{"formula": "hydroxylated (101) surface of α-cristobalite SiO2, 4.9 OH nm⁻², all single silanols", "case": "reaction O-Mn(iPr-amd)* + H2O → O-Mn(OH)* + HiPr-amd (co-reactant's ligand exchange; following O-H* + Mn(iPr-amd)2 → O-Mn(iPr-amd)* + HiPr-amd; the grafted Mn is bonded to one O and one OH of the surface; iPr-amd = N,N'-diisopropylacetamidinato), 1.63 nm² simulation cell", "xc": "transition-state theory on HSE06-D3(BJ)//r2SCAN+rVV10", "remark": "r2SCAN+rVV10 missed its lab check on barriers; a higher saddle may lie on the way; a lower path may exist; the products lie above the transition state; the saddle may be that of another motion", "log10 of the rate of crossing the barrier in s⁻¹ (from the gas at 1 Torr, per free site, 100 °C)": 4.1, "log10 of the rate of crossing the barrier in s⁻¹ (from the gas at 1 Torr, per free site, 200 °C)": 3.9, "log10 of the rate of crossing the barrier in s⁻¹ (from the gas at 1 Torr, per free site, 300 °C)": 3.8, "log10 of the rate of crossing the barrier in s⁻¹ (from the gas at 1 Torr, per free site, 400 °C)": 3.8, "log10 of the rate constant of crossing the barrier in s⁻¹ (from the adsorbed state, 100 °C)": 5.9, "log10 of the rate constant of crossing the barrier in s⁻¹ (from the adsorbed state, 200 °C)": 7.8}